Simulation summary

Rb2AcBiS4 (space group P2/m), 2 GPa by GGA-PBEsol => calculated Eg^dir 2.172 eV
Y2O2Te (space group I4/mmm), constrained to the La2O2Te lattice by HSE => calculated Eg^dir 2.590 eV
Rb2KInBr4 (space group P2/m), +1% strain applied along the [001] axis by HSE => calculated Eg^dir 3.982 eV
InGa3P4 (space group Pm) by GGA-PBEsol => calculated Eg^dir 0.976 eV